First-principles data

ZrC (Fm3̄m, #225), Si diffusion by exchange with a vacancy, occupying the Zr lattice site, associated with a missing Zr atom
functional: PBEsol on r2SCAN geometries
remark: not checked against measurements; a lower path may be missing; activation energies built on it missed their lab check
migration barrier in all three dimensions: 4.61 eV
highest transition-state energy among the impurity hops, referenced to the ground-state impurity–vacancy complex: 2.69 eV

rutile GeO2 (P42/mnm), Pd migration by the interstitial mechanism, path: the lowest for long-range travel along one line, charge 0
functional: DFT (PBEsol)
remark: not checked against measurements
migration energy: 0.11 eV